Computed values

According to a mean-field microkinetic model on rev-vdW-DF2 (worse than guessing on published processes), thermal ALD of IrSi on Si-terminated IrSi(011) (axes b < a < c) from Ir(acac)3, then SiHCl3, then H2 (doses: 10 Pa for 2 s then 100 Pa for 10 s then 100 Pa for 10 s, with 5 s purges, acac: acetylacetonate) (remark: this model missed its lab check; growth from the precursor alone may be false; the model has no sink for the precursor's carbon, so any that stays limits growth; some by-products' volatility is assumed; by-products leave only because the model's crowding weakens their binding; unlimited, CVD-like growth from an endless supply of gas, off the film's composition, with solid C favoured) has a net growth per cycle of iridium at a deposition temperature of 300 °C of 4.0 atoms/nm² and a net growth per cycle of silicon at a deposition temperature of 300 °C of 1.6 atoms/nm².
According to r2SCAN, the (111) CTB in ZnTe (zinc telluride) (F$\bar{4}$3m) (rotation twin, 2% biaxial tensile strain in the plane) has an excess volume per unit fault area, ΔV/A of 0.023 Å and a fault-induced potential step ΔV (electron potential energy), crossing towards the cation face of -0.003 eV.
At the r2SCAN ΔSCF on r2SCAN+rVV10 geometries level, an O atom (in C6H17N2OZr; bonded to H and Zr, and to Zn of the surface; accepting an H bond from O, donating an H bond to O) of the adsorbed product of the step O-Zr(NEtMe)3* + H2O → O-Zr(NEtMe)2(OH)* + HNEtMe (earlier: Zr(NEtMe)4 binds at O-H and loses NEtMe as HNEtMe) on OH-terminated amorphous InGaZnO$_4$ (6.9 OH nm⁻²) (areal coverage of 0.86 per square nanometer) (remark: not checked against measurements; one small patch, and a learned potential made the glass; the surface is metastable, as it has a lower form; the product may have lower forms) shows an O 1s BE shift from O with 2 bonded H neighbors in H$_2$O vapor of -4.07 eV, an initial-state contribution to the oxygen 1s chemical shift from oxygen with 2 bonded hydrogen neighbours in H$_2$O vapour of -0.39 eV and a final-state relaxation contribution to the O 1s chemical shift from oxygen bonded to 2 hydrogen atoms in the free H$_2$O molecule of -3.68 eV.
At the rev-vdW-DF2 level, the reaction Co(iPr-dad)2(g) + 2 SiH2I2(g) → CoSi2(s) + 2 CH3CH(CH3)NCCHNC(CH3)CH3(g) + 4 H2(g) + 4 I(g) (iPr-dad: 1,4-diisopropyl-1,4-diazabutadiene) (remark: this method missed its lab check, putting depositions too far uphill) shows a ΔE$_{el}$ for the reaction of 9.05 eV, a ΔG$_{rxn}$ (200 °C, each gas at 1 bar) of 4.24 eV, a ΔG$_{rxn}$ (300 °C, each gas at 1 bar) of 3.36 eV and a ΔG$_{rxn}$ (400 °C, each gas at 1 bar) of 2.46 eV.
According to r2SCAN + SOC + Boltzmann transport with a constant relaxation time, LiPtAl2 (Fm-3m) (r2SCAN structure) (remark: the same calculation in r2SCAN missed its lab check on Hall coefficients for a constant mean free path) has an ordinary Hall coefficient R$_0$ in the weak-field limit at 295 K (negative for electron-like carriers) of 1.87 ×10⁻¹⁰ m³/C.
At the LC-ωPBE-D3(BJ)/SMD//B3LYP-D4 level, the aqueous cleavage of the Ge-S bond of Ge(OH)3-SGeH3 (a cluster model of sulfur-passivated germanium) by F⁻ (1 M etchant, 3 more waters treated explicitly, associative channel) (remark: this method missed its lab check; the change with temperature is unreliable) shows a log₁₀(k$_{TST}$/s⁻¹) per bond (80 °C, [etchant] = 1 M) of 2.6.
At the rev-vdW-DF2//r2SCAN+rVV10 level, the removal of one surface atom as SiBr2(g) on Si(111), with one H on each top Si atom, after replacing 7.8 H per nm² by Br (1.15 nm² cell) (remark: not checked against measurements; an upper bound; its electronic state is in doubt) shows a ΔE$_{rem}$ (minimum over sites found, any ligands supplied by the surface) of 5.04 eV.
According to optB88-vdW//r2SCAN+rVV10, the reaction Ru(CO)3(tmm·H)* + H2 → Ru(CO)2(tmm·H)(H2)* + CO on β-Si3N4(0001) with 6.0 OH and 6.0 NH per nm², carrying the product of O-H* + Ru(tmm)(CO)3 → O-Ru(CO)3(tmm·H)* (1.50 nm² of surface per supercell) (remark: not checked against measurements; the slab has a lower form) has an energy of the adsorbed products relative to the separated reactants of 0.73 eV, a ΔE, separated reactants → separated products of 0.92 eV and a byproduct desorption energy, E$_{des}$ of 0.20 eV.
According to r2SCAN+rVV10, initially clean TiN(100) after adsorption of 8.4 O atoms per nm² (periodic surface cell, 0.71 nm² in area) (remark: a rebuilt layer, which a real surface needn't reach; the slab may be too thin) has a total number of ruptured back bonds in the cell of 13.
According to LDA, single-layer Ga$_2$S$_3$ with an α-In$_2$Se$_3$-type structure (+2% equibiaxial strain, relaxation seeded with a polar structure, top/bottom metal coordination 6/4) (remark: not checked against measurements) has a valence band edge E$_v$ relative to the vacuum above the top surface of -7.058 eV and a conduction band minimum relative to the top vacuum level of -5.493 eV.
According to ωB97X-D3(BJ), the TS for the gas-phase reaction of CH$_3$CH$_2$OH with Si(OCH$_3$)(OSiH$_3$)$_3$ to give Si(OH)(OSiH$_3$)$_3$ and CH$_3$CH$_2$OCH$_3$ (singlet path; second reactant: a molecular model of a methoxy group; surface modeled: silica) has a breaking hydrogen–oxygen bond distance of 1.01 Å, a Mayer bond order (MBO) of the H–O bond being broken of 0.83, a breaking carbon–oxygen bond distance of 2.11 Å, a Mayer bond order (MBO) of the C–O bond being broken of 0.36, a distance between the H and O atoms of the bond being made of 1.50 Å and a MBO of the forming H–O bond of 0.16.
According to HSE06 ΔSCF on r2SCAN+rVV10 geometries, a Cl atom (bonded to Ga of the surface) of the adsorbed product of the step HfCl4 → HfCl3* + Cl* on bare GaN(10$\bar{1}$0) surface (areal coverage of 1.01 per square nanometer) (remark: its lab check passed, but had no case like this; the product may have lower forms) has a BE(Cl 2p3/2) relative to E$_{vac}$ of the surface prior to adsorption (single-line experimental calibration) of 203.00 eV.
At the HISS level, a Si dangling bond (backed by three Si, a model of the Pb1 centre) with added O near the interface of Si$_4$O$_5$N$_2$/Si(001) (1.1 angstroms inside the silicon from interface 2) (remark: one site in one model; the site was built around H, so may be tight; a lower structure may be missing; the passivant also bonds to other atoms; a nearby site is lower; a lower state of another sort isn't counted; includes a wider rearrangement of the stack; not checked against measurements) shows a detachment energy of oxygen as a free atom, with the charge state staying at +1 of 4.69 eV, a detachment energy of oxygen as a free atom, with the charge state staying at 0 of 4.57 eV and an E$_{bind}$ (isolated O atom reference, E$_F$ = E$_{VBM}$(Si), > 0 if bound) of 4.69 eV.
At the B2GP-PLYP-D3(BJ)//ωB97X-D3(BJ) level, gaseous [ZnCl2]2 (name: zinc dichloride dimer) shows an IE_v of 11.35 eV.
According to PBEsol on rescaled r2SCAN geometries (VASP), thallium on a boron site at a coherent twin boundary (CTB) on (111) in BAs (boron monoarsenide) (F$\bar{4}$3m) (rotation twin, q = 0) (remark: not checked against measurements) has a segregation energy at the site closest to the fault plane (negative = bound) of -0.181 eV.
According to scalar-relativistic MP2, the isolated neutral C–F diatomic system (ΔE = E$_{pair}$ − ΣE_atom, lowest electronic state identified) (remark: not checked against measurements) has a V(r = 0.25 Å) of 839.6 eV, a V(r = 0.3 Å) of 583.7 eV, a V(r = 0.35 Å) of 421.3 eV, a V(r = 0.4 Å) of 301.6 eV, a V(r = 0.45 Å) of 214.0 eV and a V(r = 0.5 Å) of 150.7 eV.
According to HSE06 on r2SCAN+rVV10 geometries, antipolar orthorhombic Pbca Hf$_{0.5}$Zr$_{0.5}$O$_2$ with a titanium cation fraction of 6.25% (on a (001) polar-phase template at -2% epitaxial strain, in its own energetically favored orientation, one Hf$_{15}$Zr$_{15}$Ti$_2$O$_{64}$ quasirandom configuration) (remark: not checked against measurements) has a calculated bandgap energy (counting any defect levels) of 4.7 eV.
According to CCSD(T)//PBE0-D3(BJ), the gas-phase reaction GaMe2Cl + HF → GaMe2F + HCl (remark: not checked against measurements; the saddle lies below the separated products; the reactants first form a complex; the barrier from the reactants' complex may be much higher) has a one-step activation enthalpy at 298 K relative to the separated reactants of 1.1 kJ mol⁻¹.
According to RPBE//rev-vdW-DF2, the reaction Co(tmeda)Cl2* + Si* → Co(tmeda)Cl* + SiCl* on Co/Si-terminated CoSi(100) precovered with 14.1 Si per nm² (1.56 nm² cell, tmeda: tetramethylethylenediamine) (remark: the surface itself rearranges; an adsorbed state may be short-lived) has an activation barrier with respect to the separately adsorbed reactants of 0.63 eV.
At the r2SCAN level, an O atom (bonded to 4 In; 3.06 Å from the defect) at interstitial H (charge -1; as a hydroxyl; nearest metals In at 2.7 Å, In at 2.8 Å, In at 2.8 Å, In at 2.8 Å and In at 2.9 Å) in amorphous In-Zn oxide (In:Zn = 5:1) (remark: such values missed their lab check; a learned potential made the glass; metals trap two of the electrons, and in HSE06 such forms are almost never as stable as charge +1; includes a lasting rearrangement of the glass) shows a ¹⁷O C_Q of -1.11 MHz and an electric field gradient asymmetry parameter of 0.79.
According to HISS, a Si dangling bond (backed by three N) near the interface of SiO2 on Si3N4 (6.8 angstroms inside the Si$_3$N$_4$ (amorphous) from interface 1) (remark: one site in one model; shallow levels aren't counted; a lower state of another sort isn't counted) has a preferred charge state for a Fermi level at the valence band top of amorphous Si$_3$N$_4$ of 1 e and a stable charge q with the Fermi energy at the amorphous Si$_3$N$_4$ conduction-band edge of -1 e.
According to transition-state theory on optB88-vdW//r2SCAN+rVV10, dicarbonyl(methylcyclopentadienyl)(nitrosyl)molybdenum adsorbed on bare TiSi$_2$ (C54) (001) (1.57 nm² of surface per supercell) (remark: not checked against measurements; the adsorbed molecule has a nearly broken bond; the slab has a lower form) has an Arrhenius activation energy for molecular desorption (250 °C) of 4.20 eV, a common logarithm of k$_{des}$ in s⁻¹ for the molecularly adsorbed species leaving intact at 150 °C of -27.9, a common logarithm of k$_{des}$ in s⁻¹ for the molecularly adsorbed species leaving intact at 250 °C of -18.3, a common logarithm of k$_{des}$ in s⁻¹ for the molecularly adsorbed species leaving intact at 350 °C of -11.8 and a common logarithm of k$_{des}$ in s⁻¹ for the molecularly adsorbed species leaving intact at 450 °C of -7.2.
According to r2SCAN+rVV10, single Sr atom on a freestanding h-BN sheet, one layer thick, with one B atom removed (remark: not checked against measurements; leaving the opening costs more) has a penetration barrier through the sheet from the landing site of 4.69 eV.
According to PBEsol, an isolated Fe adatom on clean m-HfO$_2$($\bar{1}$11) (unreacted on the surface) (remark: the same calculation in r2SCAN+rVV10 missed its lab check; rests on an intact structure that is metastable against reacting with the surface) has a binding energy relative to the free atom (positive = bound) of 2.11 eV.